DFT-PBEsol predicts that the (11-20) surface plane of GaAlNAs in P3m1, #156 (7.0 Å thick film) has an IP of 4.90 eV.
HSE06@PBE predicts that a sheet of WSSe in P-3m1 (2 layers) has an IP of 5.79 eV.